Simulation summary

lithium lutetium nickel germanide LiLuNiGe (No. 216) / GGA-PBEsol (remark: without LO-TO splitting) / highest-frequency Γ mode without LO–TO splitting: 408 cm^-1
gold zinc oxide Au2ZnO4 (No. 227) / SevenNet-l3i5 (machine-learned potential) (remark: without LO-TO splitting) / highest-frequency Γ mode without LO–TO splitting: 475 cm^-1
AlGa7Te3Se5 (No. 156), under an applied pressure of 2 GPa / r²SCAN+D3(BJ) / computed direct band gap: 1.017 eV
intermetallic Cd7Al3 (No. 12) / r²SCAN (remark: doubtful: the k-mesh, or the interpolation on it, may be too coarse) / electronic density of states near the Fermi level (within about 0.2 eV): 0.318 states/eV per atom
tantalum ditelluride (No. 166) / r²SCAN+D3(BJ) / elastic constant C33: 42.54 GPa / elastic constant C44: 13.04 GPa / ν_VRH: 0.221
NbW2Mo3Co7 (R3m) / PET-OMat-S (machine-learned potential) / formation enthalpy: -0.04 eV atom⁻¹
ordered NiZr0.5Ti0.5 (No. 12) / r²SCAN / smallest first-neighbour distance of zirconium: 2.604 Å / longest Zr–X distance (X = first-shell neighbor): 2.694 Å
BaLaMn2S5 (P4/mmm), +0.75% biaxial strain in the (001) plane / GGA-PBEsol / mean in-plane stress (negative in compression): 1.196 GPa
magnesium silver zinc sulfide MgAgZn2S4 (No. 40) / r²SCAN+SOC / formation enthalpy: -0.84 eV atom⁻¹
Cd5Hg2Se7 (R3m) / r²SCAN / computed direct band gap: 0.313 eV
Sc2Sb2Se3Te3 (No. 44) / r²SCAN / electronic density of states near the Fermi level (within about 0.2 eV): 0.472 states/eV per atom
VMnCoNi (Pmmm) / SevenNet-0 (machine-learned potential) (remark: doubtful: it relaxed to a cell whose proportions differ from the given one's by over 8%) / G_VRH: 40.37 GPa / VRH Young's modulus: 109.6 GPa / ν_VRH: 0.358 / v_L (polycrystal): 4.758 km s⁻¹ / transverse sound velocity v_t of the polycrystalline aggregate: 2.239 km s⁻¹ / Θ_D (elastic): 332.2 K